DFT results

Within GGA-PBEsol, Cd2MgZnTe4 (P2221) (2 + 2 superlattice) is found to have a mean electron mass of 0.09 electron masses.

Within rev-vdW-DF2, SnGe3S2Te2 (Pm) (remark: doubtful) is found to have a mean electron mass of 0.28 electron masses.

Within GGA-PBEsol, AlInB2N4 (P3m1) (1 + 1 superlattice) is found to have a mean electron mass of 0.48 electron masses.